DFT results

Calculations on SnSi4C5 [P3m1] with r²SCAN+D3(BJ) yield a formation energy of -0.05 eV per atom.
Calculations on SnSi2CGe2 [#44] with SevenNet-l3i5 (machine-learned potential) yield a formation energy of 0.20 eV per atom.
Calculations on WC-type ZrTe with DFT (LDA) yield a formation energy of -1.04 eV per atom.
Calculations on the Ir-Pt compound Ir3Pt [#44] with DFT-PBE (remark: doubtful: it includes the strain energy of another functional's geometry) yield a formation energy of 0.17 eV per atom.
Calculations on the Ir-Ag-Cu compound Ir2Ag3Cu11 [#156] with DFT (LDA) yield a formation energy of 0.13 eV per atom.
With DFT (LDA), we obtain for AgIn [P4/mmm] (remark: doubtful: it includes the strain energy of another functional's geometry) a formation energy of 0.07 eV per atom.
Calculations on Pb2SnHf3O9 (lead tin hafnium oxide) [#164] with revTPSS (remark: doubtful: it includes the strain energy of another functional's geometry) yield a formation energy of -2.54 eV per atom.
With RPBE, we obtain for monoclinic HfO2 [#14] (remark: doubtful: it includes the strain energy of another functional's geometry) a formation energy of -3.36 eV per atom. Measurements on it find a formation enthalpy of -1144.7 kJ/mol (monoclinic, 298 K).
Calculations on Pb2Si3 (lead silicide) [#8] with PET-MAD-S 1.6 (machine-learned potential) yield a formation energy of 0.35 eV per atom.
Calculations on In3Ga3AlAs7 (indium gallium aluminum arsenide) [#160] with PBE+D3(BJ) (remark: doubtful: it includes the strain energy of another functional's geometry) yield a formation energy of -0.23 eV per atom.
Calculations on SiAl6 [C2/m] with PET-OMat-S (machine-learned potential) yield a formation energy of 0.06 eV per atom.
With DFT-PBE, we obtain for Sr2MnSnO6 (strontium manganese tin oxide) [#87] (remark: doubtful: it includes the strain energy of another functional's geometry) a formation energy of -2.14 eV per atom.
Calculations on Sc4InBAs6 [P3m1] with PET-OMat-S (machine-learned potential) yield a formation energy of -0.46 eV per atom.
With DFT (LDA), we obtain for MgFeO3 [R-3] (remark: doubtful: it includes the strain energy of another functional's geometry) a formation energy of -2.22 eV per atom.
Calculations on ScGaN2 [R-3m] with PET-OMat-S+D3(BJ) (machine-learned potential) yield a formation energy of -1.14 eV per atom.
With RPBE, we obtain for HfNiGe (hafnium nickel germanide) [#129] (remark: doubtful: it includes the strain energy of another functional's geometry) a formation energy of -0.65 eV per atom.
With DFT-PBE, we obtain for Sc4InN5 [R-3m] (remark: doubtful: it includes the strain energy of another functional's geometry) a formation energy of -1.44 eV per atom.
With PET-OMat-S (machine-learned potential), we obtain for Hg5S2Se2Te [R3m] a formation energy of -0.14 eV per atom.
With DFT-PBEsol, we obtain for NaPt4Sb2 (sodium platinum antimonide) [#166] (remark: doubtful: it includes the strain energy of another functional's geometry) a formation energy of -0.26 eV per atom.
With DFT (r2SCAN), we obtain for Sr2AlBiO6 [Fm-3m] (remark: doubtful: it includes the strain energy of another functional's geometry) a formation energy of -2.51 eV per atom.
Calculations on SrRu2TiO6 (strontium ruthenium titanium oxide) [#123] with DFT-PBEsol (remark: doubtful) yield a formation energy of -1.44 eV per atom.
With DFT (LDA), we obtain for Zr2GeSiO8 [#82] a formation energy of -3.22 eV per atom.
Calculations on Zr4AlGe (zirconium aluminum germanide) [#187] with rSCAN (remark: doubtful: it includes the strain energy of another functional's geometry) yield a formation energy of -0.53 eV per atom.
Calculations on BiSbSTe2 [#160] with PBE+D3(BJ) yield a formation energy of -0.24 eV per atom.
Calculations on CdZn3S4 (cadmium zinc sulfide) [#215] with DFT (LDA) yield a formation energy of -0.77 eV per atom.
Calculations on BiSb3Se2Te4 [#8] with DFT-PBEsol yield a formation energy of -0.18 eV per atom.
Calculations on Cd5HgS5Se [#157] with DFT (r2SCAN) yield a formation energy of -0.72 eV per atom.
Calculations on CoRhAl2 [Imm2] with DFT-PBE yield a formation energy of -0.82 eV per atom.
With MACE-MPA-0 (machine-learned potential), we obtain for Ba2HfZrN4 (barium hafnium zirconium nitride) [#99] a formation energy of -1.36 eV per atom.
Calculations on SbB3P4 [#38] with DFT (LDA) (remark: doubtful: it includes the strain energy of another functional's geometry) yield a formation energy of 0.65 eV per atom.
With DFT-PBEsol, we obtain for SnHfO4 (tin hafnium oxide) [#30] a formation energy of -2.69 eV per atom.
Calculations on WVP2Br2 [P-6m2] with DFT-PBE (remark: doubtful: it includes the strain energy of another functional's geometry) yield a formation energy of -0.21 eV per atom.